DFT results

| Formula | Symmetry | System | Method | Result |
|---|---|---|---|---|
| Ti2Cu3Al | Cmmm | - | DFT (PBEsol) | longitudinal speed of sound in a polycrystal 5.693 km/s; transverse speed of sound in a polycrystal 2.755 km/s; elastic Debye temperature 386.1 K |
| PtAgB | P$\bar{3}$m1 | -3% [11$\bar{2}$0] uniaxial strain, lateral dimensions fixed | PET-OMAD-S (machine-learned potential) | energy relative to the unstrained cell 7.451 meV/atom; uniaxial stress, positive in tension -6.391 GPa |